hexafluoroacetylacetone (enol) adsorbed on bare monoclinic ZrO2(-111), non-dissociative adsorption, θ = 0.75 nm⁻²
functional: ωB97M-V//r2SCAN+rVV10
remark: not checked against measurements; at best metastable, as a reacted form is lower in r2SCAN+rVV10
electronic adsorption energy ΔE_ads, exothermic negative: -2.74 eV

non-crystalline InGaZnO4, In atom (bonded to 5 O; 3.78 Å from the defect) at an O vacancy holding one H (charge +1; as H on metal; the missing O was bonded to 1 In, 1 Ga and 1 Zn; nearest metals Ga at 1.8 Å, Zn at 2.1 Å, In at 2.4 Å, Zn at 3.0 Å and Ga at 3.5 Å)
functional: LAK on r2SCAN geometries
remark: such values missed their lab check, which had only other elements; a learned potential made the glass; includes a lasting rearrangement of the glass; the sign means little, as η is near 1
¹¹⁵In C_Q: 180 MHz

α-quartz silica in P3221, no. 154, B interstitial defect (B_i), charge +2, spin 1/2, about C1 symmetry, nucleus: Si with 4 O at 1.58 to 1.77 Å, 2.86 Å from the atom with the most spin
functional: r2SCAN on HSE06 geometries
remark: this charge is never the stable one
N↑ − N↓ in the atom's Voronoi cell: 0.015 electrons

two-atom system of uncharged Be and Br in free space, lowest-lying state found, central collision (b = 0), energy in the centre-of-mass frame
functional: scalar-relativistic Hartree-Fock
remark: not checked against measurements
turning-point distance for a collision energy of 1000 eV: 0.3267 Å
turning-point distance for a collision energy of 3000 eV: 0.1929 Å

H interstitial in amorphous In-Ga-Zn-O (In:Ga:Zn = 2:1:3), mean over 3 sites with 1 Ga + 1 Zn around the site, Fermi level at the conduction band minimum, against ½H2
functional: HSE06
remark: a learned potential made the glass; not checked against measurements
formation energy of the defect with charge -1 (non-hydride configurations excluded at charge -1): 1.11 eV

the reaction Ru(CH3C(O)CHC(CH2)O)* → Ru* + CH3C(O)CHC(CH2)O* on Ru(0001)
functional: rev-vdW-DF2
Ru-O separation at the saddle point for the dissociating bond: 2.33 Å
rigid-slab imaginary frequency at the first-order saddle point, given as a positive number: 52 1/cm
net Bader charge of the adsorbate at the transition state: -0.76 e
zero-point vibrational energy correction to the forward reaction barrier: -0.01 eV

beta-brass (ZnCu) in Pm-3m, no. 221
functional: r2SCAN
remark: not checked against measurements
contribution of open sheets to the total Fermi surface area: 85 %
closed hole pocket share of the Fermi surface area: 15 %

aluminum (Al) in Fm-3m, no. 225, freestanding NW (wire axis ∥ [110], D = 1 nm), temperature 300 K, axial current flow, 14 atoms in the 1D unit cell
functional: PBEsol on rescaled r2SCAN geometries
remark: not checked against measurements
conductance in the ballistic limit (Fermi energy shifted by -0.2 eV): 16.0 G₀
conductance in the ballistic limit (Fermi energy shifted by -0.1 eV): 16.7 G₀
conductance in the ballistic limit (Fermi energy shifted by +0.1 eV): 16.3 G₀
conductance in the ballistic limit (Fermi energy shifted by +0.2 eV): 17.5 G₀